First-principles data

Compound & Space group & Functional & Lattice constant a [Å] & Lattice constant b [Å] & Lattice constant c [Å] & Density [g/cm³] & Mean distance to the nearest neighbour [Å] & Mean distance from Pd to its 6 nearest neighbours [Å] \\
\hline
SrPd2Ga & Pmmn & r2SCAN & 4.318 & 6.925 & 5.869 & 7.006 & 2.715 & 2.664 \\